[PBEsol+D3] K2CdCl4 (space group C2/m) (remark: doubtful: it includes the strain energy of another functional's geometry): ΔEf = -1.72 eV/atom
[LDA] orthorhombic HfV₃N₄ (space group Pmm2) (remark: doubtful: it includes the strain energy of another functional's geometry): ΔEf = -1.56 eV/atom
[SevenNet-0 (machine-learned potential)] hexagonal Mo₃Ru₂Ni (space group P-6m2): ΔEf = 0.01 eV/atom
[r2SCAN] tetragonal ZnMnP (space group P4/nmm): ΔEf = -0.31 eV/atom